Calculated properties

Within DD-RSH-CAM, a chromium substitutional on zinc (CrZn) in zinc-blende ZnSe (space group F$\bar{4}$3m) is found to have a distance from the Cr atom to its nearest neighbour, Se (charge +1) of 2.43 Å and a displacement of the Cr atom from the lattice site (charge +1) of 0.09 Å.